- Mn2Ni4GaGe (space group R-3m), transition: Curie: PBE force theorem, mean field MFA Curie temperature from force-theorem Jij 571 K
- L12 Fe3Ga (space group Pm-3m), transition: Curie: PBE force theorem, mean field MFA Curie temperature from force-theorem Jij 1734 K
- FeCoSi (space group P-3m1), transition: Curie: PBE force theorem, mean field MFA Curie temperature from force-theorem Jij 1082 K
- Sr2NiFeO6 (space group Fm-3m), transition: Curie: PBE force theorem, mean field MFA Curie temperature from force-theorem Jij 332 K
- full-Heusler Co2MnGe, transition: Curie: PBE force theorem, mean field MFA Curie temperature from force-theorem Jij 1196 K
- Sr2CrRuO6 (space group Cmc21), transition: Curie: PBE force theorem, mean field MFA Curie temperature from force-theorem Jij 997 K